DFT results

[r2SCAN] TiNb3C2N2 (space group I4/mmm): mean density of states in a window of roughly ±0.2 eV centred on E_F = 0.393 states/eV per atom
[r2SCAN+SOC] Pd2Sn3 (space group P63/mmc): mean density of states in a window of roughly ±0.2 eV centred on E_F = 0.312 states/eV per atom
[r2SCAN+D3(BJ)] Hf2SeTe3 (space group Pm, monoclinic), 2D slab, 1-layer (remark: doubtful: the average over energy may be far from the value at the Fermi level itself, and can even change the other way): mean density of states in a window of roughly ±0.2 eV centred on E_F = 0.114 states/eV per atom
[HSE06] Sc2BaS3 (space group P-3m1, trigonal): mean density of states in a window of roughly ±0.2 eV centred on E_F = 0.387 states/eV per atom
[r2SCAN] Mn3Pd7 (space group C2/m), (100) surface, 20.3 Å film (remark: not the ground state): mean density of states in a window of roughly ±0.2 eV centred on E_F = 0.567 states/eV per atom, spin polarisation of the electronic states near the Fermi level = -27.16 %, maximum atom-resolved spin moment = 4.287 μ_B
[rev-vdW-DF2] IrLa2 (space group P-3m1, trigonal): mean density of states in a window of roughly ±0.2 eV centred on E_F = 0.773 states/eV per atom, average electron speed at the Fermi level = 3.953 10⁵ m/s
[HSE06] Cu3Au-type Pd3Mn(111) surface, d_slab = 4.4 Å (remark: doubtful): mean density of states in a window of roughly ±0.2 eV centred on E_F = 0.436 states/eV per atom, spin polarisation of the electronic states near the Fermi level = -67.54 %
[HSE06] MoNbTi2C4(11-20) surface (space group R-3m, rhombohedral), d_slab = 6.1 Å: mean density of states in a window of roughly ±0.2 eV centred on E_F = 0.444 states/eV per atom
[PBEsol+SOC] NiPtF2(11-20) surface (space group R-3m, rhombohedral), d_slab = 7.0 Å (remark: doubtful: a missing or small moment may come from starting with too little spin, or none): mean density of states in a window of roughly ±0.2 eV centred on E_F = 0.984 states/eV per atom
[r2SCAN+SOC] Ga2PdLaSi(100) surface (space group Imm2, orthorhombic), d_slab = 8.4 Å: mean density of states in a window of roughly ±0.2 eV centred on E_F = 0.448 states/eV per atom
[PBEsol] Ta2CSeTe (space group P3m1): mean density of states in a window of roughly ±0.2 eV centred on E_F = 0.196 states/eV per atom
[r2SCAN] GaCuPdHf(110) surface (space group F-43m, cubic), d_slab = 6.6 Å: mean density of states in a window of roughly ±0.2 eV centred on E_F = 0.521 states/eV per atom
[GAM] WMo2O6 (space group P42/mnm), (100) surface, 7.4 Å film: mean density of states in a window of roughly ±0.2 eV centred on E_F = 0.461 states/eV per atom
[PBEsol] Cu8Ge (space group I4/mmm), (100) surface, 11.4 Å film (remark: doubtful): mean density of states in a window of roughly ±0.2 eV centred on E_F = 0.298 states/eV per atom
[vdW-DF-cx] RuSrGe3(100) surface (space group I4mm, tetragonal), d_slab = 11.1 Å: mean density of states in a window of roughly ±0.2 eV centred on E_F = 0.591 states/eV per atom
[HISS+SOC] Zn3NbTi2 (space group P4/mmm, tetragonal): mean density of states in a window of roughly ±0.2 eV centred on E_F = 0.543 states/eV per atom
[HSE06] GaInLa2(110) surface (space group Fm-3m, cubic), d_slab = 10.8 Å: mean density of states in a window of roughly ±0.2 eV centred on E_F = 0.529 states/eV per atom
[r2SCAN] TiVMoPt (space group F-43m), (110) surface, 4.3 Å film: mean density of states in a window of roughly ±0.2 eV centred on E_F = 1.000 states/eV per atom
[PBEsol] Ta3Nb3Pt2 (space group R32), (10-10) surface, 4.2 Å film: mean density of states in a window of roughly ±0.2 eV centred on E_F = 1.122 states/eV per atom
[r2SCAN] CoNbP(10-10) surface (space group P-62m, hexagonal), d_slab = 15.6 Å: mean density of states in a window of roughly ±0.2 eV centred on E_F = 0.966 states/eV per atom
[PBEsol] BaCaZn2Ge2 (space group P-3m1), (11-20) surface, 8.7 Å film: mean density of states in a window of roughly ±0.2 eV centred on E_F = 0.172 states/eV per atom
[LDA+SOC] InAu3, (001)-oriented film, thickness of about 10 Å, with substitution of the outermost In by Sb (remark: doubtful): mean density of states in a window of roughly ±0.2 eV centred on E_F = 0.344 states/eV per atom
[PBEsol] Ru3B (space group Cmcm, orthorhombic): mean density of states in a window of roughly ±0.2 eV centred on E_F = 0.777 states/eV per atom
[HSE06] Zn3Cu2Rh2(0001) surface (space group R-3m, rhombohedral), d_slab = 6.0 Å: mean density of states in a window of roughly ±0.2 eV centred on E_F = 0.545 states/eV per atom